DFT-r2SCAN predicts that ordered CuSn0.5Ge0.5Te2 (#42) (using the Na2SnGeTe4 cell parameters) has a DOS near EF (about ±0.2 eV) of 0.219 states/eV per atom. DFT-PBEsol predicts that YNi2Ge (P63/mmc) has a DOS near EF (about ±0.2 eV) of 0.640 states/eV per atom, an isotropic shear modulus μ (Hill approximation) of 50.88 GPa, a Young's modulus E in the Hill approximation of 131.2 GPa, an elastic constant C11 of 242.3 GPa, an elastic constant C12 of 105.8 GPa and an elastic constant C13 of 65.18 GPa. HSEsol+SOC gives Ag3Cu (#194) a DOS near EF (about ±0.2 eV) of 0.253 states/eV per atom. DFT-r2SCAN gives NbSiAs (P4/nmm) (-3% biaxial strain in the (110) plane) a DOS near EF (about ±0.2 eV) of 0.176 states/eV per atom, an intraband plasma frequency ωp (isotropic average) of 2.439 eV, a strain energy of 39.44 meV atom⁻¹ and a mean in-plane normal stress in the tension-positive convention of -13.87 GPa. WC predicts that Ti6N (#162) ((0001) biaxial strain, ε = +1.5%) has a DOS near EF (about ±0.2 eV) of 0.928 states/eV per atom. WC predicts that AuSnIn2 (#6) has a DOS near EF (about ±0.2 eV) of 0.392 states/eV per atom and an average Fermi velocity of 8.753 10⁵ m/s. r2SCAN+SOC predicts that TiPd7 (#225) ((001) biaxial strain, ε = +1.5%) has a DOS near EF (about ±0.2 eV) of 0.976 states/eV per atom, a strain energy of 3.046 meV atom⁻¹ and a mean in-plane normal stress in the tension-positive convention of 2.288 GPa. DFT-HSE06 predicts that ScAu2AgGa2 (#164) (using the YAu2AgGa2 cell parameters) has a DOS near EF (about ±0.2 eV) of 0.398 states/eV per atom. DFT (LDA) predicts that TaRu2In (#225) has a DOS near EF (about ±0.2 eV) of 0.149 states/eV per atom and an average Fermi velocity of 2.762 10⁵ m/s. vdW-DF gives MgTiPdIn (#99) a DOS near EF (about ±0.2 eV) of 0.867 states/eV per atom. TM gives NbCoRuSi2 (I-4m2) (on the lattice of NbCoNiSi2) a DOS near EF (about ±0.2 eV) of 0.668 states/eV per atom. DFT-r2SCAN gives SrCuO2 (#63) ((010) biaxial strain, ε = -1%) (remark: doubtful: a missing or small moment may come from starting with too little spin, or none) a DOS near EF (about ±0.2 eV) of 0.169 states/eV per atom.